DFT results

Formula; Symmetry; System; Functional; Remark; Result
a-In–Ga–Zn–O with cation ratio In:Ga:Zn = 2:3:1; -; O atom (bonded to 2 In and 1 Ga at 1.86 to 2.18 Å), no defects, quench #7; r2SCAN with semicore states; "such values missed their lab check; a learned potential made the glass"; ¹⁷O NMR quadrupolar coupling parameter C_Q 5.07 MHz
β-gallium oxide; C2/m; complex formed by a silicon substitutional on gallium and a titanium substitutional on gallium, charge +1, at a 4-fold site of Ga and a 6-fold site of Ga, Cs symmetry, local vibrational mode: the 2nd highest of 4, mainly a stretch of O-Si; r2SCAN; its lab check passed, but had no case like this; "mode frequency (harmonic) 891 cm⁻¹; harmonic vibrational frequency with silicon-30 substituted for the defect's silicon-28 atom 880 cm⁻¹; harmonic vibrational frequency with ¹⁸O substituted for ¹⁶O at an O site 1.65 Å from the defect Si atom 874 cm⁻¹"
gaseous SbCl2(NHtBu); -; name: (tert-butylamido)dichloroantimony; ωB97X-D3(BJ); -; "center-to-ligand d_min(Sb–Cl) 2.334 Å; longest center-to-ligand Sb–Cl distance 2.369 Å; Sb–N interatomic distance 1.978 Å; angle between two Sb–Cl bonds 96 degrees; narrowest Cl–Sb–N angle 92 degrees; largest Cl–Sb–N bond angle 101 degrees"
fluorinated bixbyite Y2O3(111), with 3.1 F per nm²; -; ligand transfer F* + TiCl4 → Cl* + TiFCl3, which hands Cl to a top Y atom (originally bonded to 3 O and 3 F), 1.94 nm² cell; r2SCAN+rVV10; the saddle covers only part of the step; "qTS(F) of the reacting atom (Bader) -0.83 e; qTS(Ti) of the reacting atom (Bader) 2.15 e; qTS(Cl) of the reacting atom (Bader) -0.67 e"
(101) facet of anatase TiO₂, fluorinated with 10.3 F per nm²; -; reaction Ti(NMe2)2* + 2 F* → Ti vacancy + TiF2(NMe2)2(g) at a top Ti atom (originally bonded to 4 O and 2 F), lateral cell area of 1.16 nm²; HSE06-D3(BJ)//r2SCAN+rVV10; "not checked against measurements; a state may be metastable"; energy change on desorption of the etch product 4.04 eV
a-InGaO (In:Ga = 1:2); -; "O atom (neighbours Ga at 1.80 Å (which has 4 O), Ga at 1.85 Å (4 O), In at 2.22 Å (6 O); 3.24 Å from the defect) at an O vacancy holding one H (charge +1; as H on metal; the missing O was bonded to 3 Ga; nearest metals Ga at 1.9 Å, Ga at 1.9 Å, Ga at 2.6 Å, In at 3.2 Å and Ga at 3.3 Å)"; HSE06 ΔSCF on r2SCAN geometries; "not checked against measurements; a learned potential made the glass; without the cell's charged background, about 0.2 eV higher per unit of positive charge"; O 1s XPS binding energy shift vs. the mean over O atoms in the defect-free film 0.33 eV
GeF₃-SiH₃ + H₂O₂ reaction in water (Ge–Si bond oxidation, cluster model of SiGe); -; 1 M etchant, +3 explicit H2O, multi-step oxidation; PBE0-D3(BJ)/SMD//B3LYP-D4; "this method missed its lab check; ωB97M-V's barriers for Ge and SiGe are far above those from measured etch rates"; "effective activation Gibbs energy at 25 °C (maximum rise above the lowest preceding minimum, reactants and off-path minima included) 50.4 kJ mol⁻¹; decadic logarithm of the Eyring–Polanyi rate per bond in s⁻¹ at 25 °C with etchant at 1 mol dm⁻³ 4.0"
antipolar o-Hf₀.₅Zr₀.₅O₂ (001) film (Pbca, freestanding, 6 cation layers thick); -; indexed on a 10.0 × 5.2 × 5.1 Å cell, Hf and Zr in alternate planes, bare, doped with 1 Si for Hf per 53 Å² cell, dopants in the second cation layer; PBEsol on r2SCAN+rVV10 geometries; not checked against measurements; "Si substitution energy referenced to α-cristobalite (taken up) and monoclinic HfO₂ (given off) 0.608 eV per Si; vacuum-level offset of the doped film minus that of the undoped film (dopant-side face relative to the opposite face) 0.91 eV"
Ru; P63/mmc; S migration by the interstitial mechanism, in the slowest direction, along [001]; PBEsol + harmonic transition-state theory on rescaled r2SCAN geometries and vibrations; "not checked against measurements; the small cell strains the interstitial, raising its energy; the small cell strains the saddle, raising its energy; most of the impurity would be trapped at vacancies, so a measured diffusivity would be lower"; "log10 diffusivity (m²/s, T = 100 °C) -21.5; log10 diffusivity (m²/s, T = 400 °C) -14.8; log10 diffusivity (m²/s, T = 800 °C) -11.7; Arrhenius activation energy Ea of diffusion at 400 °C 1.11 eV; log10 of the diffusion pre-exponential factor D0 (m²/s) at 400 °C -6.4"
aqueous [Co(C2H8N2)(OH)(H2O)3]²⁺; -; "octahedral, singlet, ligand bound by 2 amine N; ligand, in any protonation state: ethylenediamine"; B3LYP-D4/C-PCM with 12 explicit outer waters; -; "average bond distance between Co and the amine N of the ligand 1.935 Å; d_avg(Co–OH) 1.879 Å; mean Co–O(aqua) distance 1.975 Å; hydrogen-bond number NHB (donor: solute, acceptor: outer waters) 9; number of solute–outer water hydrogen bonds with the solute as acceptor 3"
a-InZnO (In:Zn = 1:1); -; O atom (bonded to 3 In and 1 Zn at 2.06 to 2.30 Å), no defects, quench #6; LAK on r2SCAN geometries; "such values missed their lab check; a learned potential made the glass"; ¹⁷O NMR quadrupolar coupling parameter C_Q -1.76 MHz
diffusion of the pair of substitutional P and a vacancy on Si sites along the coincidence interface of tetragonal MoSi2(110) with Si-terminated 3C-SiC(111); -; 4:9 heterointerface supercell, azimuthal angle 0.1°, misfit strain of -2% and -2.3% accommodated in SiC; PBEsol; "the same calculation in r2SCAN missed its lab check; an idealized interface"; "activation energy for migration along [1̄11] 1.51 eV; in-plane diffusion barrier ⊥ [1̄11] 1.51 eV; minimum migration barrier over directions, relative to the bulk value 0.69 eV; migration barrier in the easiest direction minus the bulk's, plus the segregation energy 0.02 eV"
hydroxylated α-Al2O3(1-102), with 4.1 terminal OH and 4.1 bridging OH per nm²; -; "Si atom (in Cl3Si; bonded to 3 Cl, and to O of the surface) of reacted SiCl4 (split into Cl3Si (on O) and Cl (on Al)), coverage 0.82 per nm²"; HSE06 ΔSCF on r2SCAN+rVV10 geometries; "not checked against measurements; other products may be lower"; Si 2p3/2 chemical shift referenced to the silicon atom bonded to 4 Cl in the free SiCl₄ molecule -0.74 eV
a-InZnO (In:Zn = 5:1); -; "Zn atom (bonded to 4 O; 2.39 Å from the defect) (the higher in shift of 2 such) at interstitial H (charge -1; as a hydroxyl; nearest metals Zn at 2.4 Å, Zn at 2.4 Å, Zn at 2.5 Å, In at 2.5 Å and In at 3.1 Å)"; r2SCAN; "not checked against measurements; a learned potential made the glass; metals trap two of the electrons, and in HSE06 such forms are almost never as stable as charge +1; includes a lasting rearrangement of the glass; without the cell's charged background, about 0.2 eV higher per unit of positive charge; with the core hole its sign may differ"; "Zn 1s binding energy shift in the initial-state approximation, relative to the Zn mean in the pristine film 0.03 eV; initial-state contribution to the Zn 1s binding energy shift, referenced to the same atom with no defect present -0.16 eV"
interstitial Ni in amorphous MgSiO₃; -; EF − E_VBM = Eg/2; DD-PBE0 on r2SCAN geometries; "not checked against measurements; a learned potential made the glass"; energetically favored charge state 2 e
zincblende gallium arsenide; F4̄3m; silver substitutional on gallium, charge -1, spin 1/2, about C1 symmetry, nucleus: As with 3 Ga at 2.42 to 2.44 Å and 1 Ag at 2.55 Å, with the most spin; HSE06; sensitive to the k-mesh; "net unpaired spin inside the atomic Voronoi polyhedron 0.300 electrons; atomic s spin population ρs (PAW sphere) 0.009 electrons; atomic p spin population ρp (PAW sphere) 0.162 electrons"
monoclinic zirconia; P2₁/c; complex formed by a chlorine substitutional on oxygen and a silicon substitutional on zirconium, charge +1, on the O site with 3 Zr at 2.05 to 2.16 Å, atom: Si with 5 O at 1.71 to 1.86 Å and 1 Cl at 2.32 Å, part of the defect; r2SCAN; -; QTAIM atomic charge of Si in the ground state 3.17 e
GB diffusion of W in the Σ5 (210)[001] symmetric tilt GB of fcc Rh; -; -; PBEsol; the same calculation in r2SCAN missed its lab check; "migration barrier of the W_Rh–V_Rh complex in the [001] direction 1.44 eV; migration barrier of the W_Rh–V_Rh complex in the [12̄0] direction 1.75 eV; Em(W_i) along [001], interstitial or interstitialcy 1.19 eV; Em(W_i) along [12̄0], interstitial or interstitialcy 1.53 eV"
the aqueous oxidation of the Cd-Se bond of Cd(OH)(H2O)2-SeH (a cluster model of CdSe) by H2O2; -; 3 further explicit waters, etchant at 1 mol/L, a second alternative to the lowest path found, multistep oxidation; PBE0-D3(BJ)/SMD//B3LYP-D4; "this method missed its lab check; the vibrations don't confirm a saddle; the metal has fewer neighbors than in many solids, so may react far more easily than its film; the metal may hold too few waters; ωB97M-V's barriers on metals are below measured ones"; Gibbs energy of activation at 25 °C taken as the largest increase from the reactants or any preceding minimum 94.5 kJ mol⁻¹
adsorbate-free cubic-phase TaN(100) with structural distortion; -; "N atom (in C12H30N4W; bonded to 2 C and W) of reacted W(NtBu)2(NMe2)2 (split into C10H24N3W (on N and Ta) and C2H6N (on Ta)), θ = 0.65 nm⁻²"; RPBE ΔSCF on r2SCAN+rVV10 geometries; "its lab check passed, but had no case like this; the thin slab distorts; the surface is metastable, as it has a lower form; the slab is probably too thin, so it may be 0.4 eV off; other products may be lower; the hole is probably overscreened in this small cell"; "N 1s core-level binding energy relative to EF (calibrated against one experimental peak) 398.82 eV; N 1s relative binding energy (substrate line set to zero) 0.37 eV"
MgZn₃Se₄; P4̄3m; rhodium substitutional on magnesium, ordered phase of the alloy; r2SCAN; -; "Bader charge on Rh for defect charge state q = +2 0.42 e; Bader charge on Rh for defect charge state q = +1 0.43 e; Bader charge on Rh for defect charge state q = 0 0.44 e; Bader charge on Rh for defect charge state q = -1 0.23 e"
baddeleyite-type hafnium oxide; -; complex formed by a carbon substitutional on oxygen and a silicon substitutional on hafnium, 4-coordinate O site, mean O–Hf bond length 2.20 Å, spin-only moments 1 μB (charge -1) and 0 μB (charge -2); HISS; "one charge is never the lowest (negative U); such values missed their lab check"; "Franck–Condon relaxation energy in charge state -1 after a vertical transition from charge state -2 1.15 eV; electron–phonon coupling strength (Huang–Rhys factor) in charge state -1, from the geometry of charge state -2 30; effective mode energy in charge state -1, one-dimensional -1/-2 configuration coordinate 32 meV; Franck–Condon relaxation energy in charge state -2 after a vertical transition from charge state -1 1.15 eV; electron–phonon coupling strength (Huang–Rhys factor) in charge state -2, from the geometry of charge state -1 29; effective mode energy in charge state -2, one-dimensional -1/-2 configuration coordinate 33 meV"
(0001) surface of LaF₃; -; reaction La* + 3 F* + 3 Htfac(g) → La vacancy + La(tfac)3(g) + 3 HF(g) (tfac = trifluoroacetylacetonate) at a top La atom (originally bonded to 9 F), lateral cell area of 1.33 nm²; RPBE//r2SCAN+rVV10; r2SCAN+rVV10 missed its lab check on which materials etch; overall reaction energy, normalized per atom removed 2.84 eV
a-InGaO (In:Ga = 2:1); -; "O atom (bonded to 3 In and 1 Ga; 3.24 Å from the defect) at an O vacancy holding one H (charge +1; as H on metal; the missing O was bonded to 3 In and 1 Ga; nearest metals In at 2.2 Å, In at 2.2 Å, In at 2.2 Å, Ga at 2.3 Å and Ga at 4.0 Å)"; r2SCAN; "not checked against measurements; a learned potential made the glass; without the cell's charged background, about 0.2 eV higher per unit of positive charge; with the core hole its sign may differ"; "O 1s binding energy shift in the initial-state approximation, relative to the O mean in the pristine film 0.11 eV; initial-state contribution to the O 1s binding energy shift, referenced to the same atom with no defect present 0.12 eV"